We ran transition-state theory on r²SCAN+rVV10 on the reaction GeH3CH3(g) → GeH2CH3* + H* (dissociative adsorption) at neighbouring atoms of two dimers in one row (bare Si and bare Si) on bare silicon (001) wafer surface, 2×1 reconstructed (2.36 nm² cell) (remark: this method missed its lab check on barriers) and found that its log10 of the reaction rate per free site in s⁻¹ from the gas at 1 Torr and 400 °C is 3.8, its log10 of the reaction rate per free site in s⁻¹ from the gas at 1 Torr and 600 °C is 3.4, its log10 of the reaction rate per free site in s⁻¹ from the gas at 1 Torr and 800 °C is 3.3, its log10 of the reaction rate per free site in s⁻¹ from the gas at 1 Torr and 1000 °C is 3.2, its log10[k(400 °C)/s⁻¹], starting from the adsorbed state is 9.9 and its log10[k(600 °C)/s⁻¹], starting from the adsorbed state is 10.5.

When the etch step (*O)3HfF + HCl(g) → (*O)2HfClF···*OH (HCl adding across the Hf-O back bond; Hf in place of the reacting Si atom) on α-cristobalite SiO2(101) with 4.9 single silanols per nm² (1.63 nm² cell) is calculated with transition-state theory on RPBE//r²SCAN+rVV10 (remark: r2SCAN+rVV10 missed its lab check on barriers), the log10 of the reaction rate per free site in s⁻¹ from the gas phase at 1 Torr and 25 °C is -2.5, the log10 of the reaction rate per free site in s⁻¹ from the gas phase at 1 Torr and 250 °C is -0.4 and the log10 of the reaction rate per free site in s⁻¹ from the gas phase at 1 Torr and 600 °C is 0.8.

When the reaction Ge2H6(g) + Cl* → GeH3* + GeH3Cl(g) (exchange with a surface group; the two bonds swap partners) at a surface Ge atom next to Ge on Si(001) surface with a 2×1 surface unit cell and Cl termination (2.36 nm² cell) is calculated with transition-state theory on ωB97M-V//r²SCAN+rVV10 (remark: not checked against measurements), the log10 of the reaction rate per free site in s⁻¹ from the gas at 1 Torr and 400 °C is -13.2, the log10 of the reaction rate per free site in s⁻¹ from the gas at 1 Torr and 600 °C is -9.8, the log10 of the reaction rate per free site in s⁻¹ from the gas at 1 Torr and 800 °C is -7.6, the log10 of the reaction rate per free site in s⁻¹ from the gas at 1 Torr and 1000 °C is -6.1, the log10[k(400 °C)/s⁻¹], starting from the adsorbed state is -4.6 and the log10[k(600 °C)/s⁻¹], starting from the adsorbed state is -1.0.

We ran transition-state theory on ωB97M-V//r²SCAN+rVV10 with a CCSD(T) cluster correction on the etch step (*N)2(*NH)SiF + H2O(g) → (*N)2SiF(OH)···*NH2 (H2O adding across the Si-N back bond (to *NH)) on β-Si3N4(0001) with 6.0 NH2 and 6.0 NH per nm² (1.50 nm² cell) (remark: r2SCAN+rVV10 missed its lab check on barriers) and found that its log10 of the reaction rate per free site (s⁻¹) from the gas at 1 Torr and 25 °C is -23.1, its log10 of the reaction rate per free site (s⁻¹) from the gas at 1 Torr and 250 °C is -12.5, its log10 of the reaction rate per free site (s⁻¹) from the gas at 1 Torr and 600 °C is -6.8, its log10 of the kinetic constant in s⁻¹ for the adsorbed molecule passing over the barrier at 25 °C is -19.4, its log10 of the kinetic constant in s⁻¹ for the adsorbed molecule passing over the barrier at 250 °C is -6.4 and its log10 of the kinetic constant in s⁻¹ for the adsorbed molecule passing over the barrier at 600 °C is 0.5.

We ran transition-state theory on r²SCAN+rVV10 on the reaction PH3(g) → PH2* + H* (dissociative adsorption; PH2 goes to the Si atom and H to the C atom) at an atom of a step's edge and a top atom bonded to it (bare Si and bare C) on otherwise H-passivated 4H-SiC(000-1) surface with bilayer-high steps (2.62 nm² cell) (remark: this method missed its lab check on barriers) and found that its log10 of the reaction rate per free site in s⁻¹ from the gas at 1 Torr and 1100 °C is 3.5, its log10 of the reaction rate per free site in s⁻¹ from the gas at 1 Torr and 1350 °C is 3.5, its log10 of the reaction rate per free site in s⁻¹ from the gas at 1 Torr and 1600 °C is 3.5, its log10[k(1100 °C)/s⁻¹], starting from the adsorbed state is 11.3, its log10[k(1350 °C)/s⁻¹], starting from the adsorbed state is 11.6 and its log10[k(1600 °C)/s⁻¹], starting from the adsorbed state is 11.9.